DFT results

Formula; Symmetry; Case; observed; Method; Remark; Result
lead(IV) sulfide (PbS2); Pnnm; -; -; hybrid DFT (HSE06); -; "density ρ 5.305 g/cm^3; mean nearest-neighbor separation 2.373 angstrom; lattice constant a 5.408 angstrom; b-axis length 7.037 angstrom; lattice parameter c 4.463 angstrom; average S nearest-neighbor distance 2.070 angstrom"
In2SnTeO8; Cmmm; -; -; MACE-MPA-0+D3(BJ) (machine-learned potential); -; volume 13 Å^3/atom
cubic perovskite rubidium magnesium chloride; -; +0.5% (110) biaxial strain; -; hybrid DFT (HSE06); -; "computed Eg^dir 5.972 eV; strain-induced change in total energy 0.265 meV/atom; half-trace of the in-plane stress tensor (compression negative) 0.332 GPa"
K2AcLaO4; P2/m; -; -; MACE-MPA-0 (machine-learned potential); without LO-TO splitting; highest Γ-point phonon frequency 420 1/cm
CuAlSTe; I212121; -; -; DFT (r2SCAN); -; volume 23 Å^3/atom
Na4BaBi2; R-3m; -; -; vdW-DF-cx; -; E_f -0.6 eV per atom
RbNa2P; R-3m; -; -; DFT (r2SCAN); -; volume 29 Å^3/atom
Hf4W; I4/m; -; -; DFT (PBEsol); -; volume 20 Å^3/atom
Ti2NbIr9; P-3m1; -; -; PET-OMAD-S (machine-learned potential); -; "isotropic shear modulus μ (Hill approximation) 185.4 GPa; Hill-averaged Young's modulus 459.8 GPa; highest Gamma-point phonon wavenumber of the calculated cell 242.2 1/cm; mixing enthalpy with respect to Pm-3m TiIr3 and Pm-3m NbIr3 -6.347 meV/atom; polycrystalline Poisson's ratio ν (Hill average) 0.240; polycrystalline P-wave velocity 5.392 km s⁻¹"
BeTe; F-43m; +3.38% shear strain between [110] and [001]; unstrained BeTe (F-43m): smallest direct gap 4.2 eV; hybrid DFT (HSE06); -; computed Eg^dir 4.091 eV
Cs2LiAgThO4; Cm; -; -; DFT (r2SCAN); -; computed Eg^dir 3.317 eV
CdHg2SeTe2; I-4m2; -; -; PBEsol+SOC; -; "isotropic shear modulus μ (Hill approximation) 13.96 GPa; Hill-averaged Young's modulus 37.94 GPa; elastic stiffness constant C11 69.72 GPa; elastic stiffness constant C12 26.88 GPa; elastic stiffness constant C13 39.22 GPa; elastic stiffness constant C33 54.34 GPa"
dimanganese nitride (Mn2N); P63/mmc; +2.4% (0001) biaxial strain; -; OFR2; -; volume 9 Å^3/atom
Ga6P4AsSb; P3m1; -; -; GFN1-xTB (tight binding); -; "elastic stiffness constant C44 11.56 GPa; polycrystalline Poisson's ratio ν (Hill average) 0.351; Vickers hardness HV from an empirical formula 3.192 GPa; polycrystalline P-wave velocity 4.621 km s⁻¹; isotropic aggregate VS 2.214 km s⁻¹; Debye characteristic temperature from elastic data 258.0 K"
Cd3HgZn2Te6; Cm; -; -; rev-vdW-DF2; doubtful: it includes the strain energy of another functional's geometry; E_f -0.3 eV per atom
GeBrI; C2/m; -; -; r2SCAN+rVV10; -; "density ρ 4.739 g/cm^3; mean nearest-neighbor separation 2.806 angstrom; lattice constant a 14.78 angstrom; b-axis length 4.127 angstrom; lattice parameter c 7.078 angstrom; β (conventional cell) 114.9 °"
Zr2MoAg; P4/mmm; -; -; DFT (r2SCAN); -; "density of states within about 0.2 eV of the Fermi energy 0.815 states/eV per atom; average band velocity magnitude at EF 3.972 10⁵ m/s; isotropically averaged Drude plasma energy 4.637 eV; ab-plane unscreened plasma frequency 4.458 eV; Drude plasma energy ħω_p along the c axis 4.976 eV; ⟨ρλ⟩ (orientational average) 10.59 10⁻¹⁶ Ω m²"
Bi2OS2; Ibam; [100]–[001] shear strain: +4.5%; -; DFT (r2SCAN); -; "average electronic part of the relative permittivity 10.51; orientationally averaged refractive index in the long-wavelength limit 3.242"
Ca2LaBiO6; C2/m; lattice fixed to that of Ca2LaNbO6; -; HISS; -; computed energy gap 4.1 eV
GeTiO4; Cc; -1% (100) biaxial strain; -; DFT (PBEsol); without LO-TO splitting; highest Γ-point phonon frequency 1004 1/cm
CsHf2N3; P-3m1; -; -; DFT-LDA; -; computed Eg^dir 1.642 eV
PbCd2Se3; Imm2; -; -; N12; -; "average electronic part of the relative permittivity 7.295; orientationally averaged refractive index in the long-wavelength limit 2.701"
SrZnSbH; P3m1; -; -; MACE-MPA-0 (machine-learned potential); without LO-TO splitting; highest Γ-point phonon frequency 1189 1/cm
Rb2AuI; R-3m; -; -; hybrid DFT (HSE06); -; computed Eg^dir 3.552 eV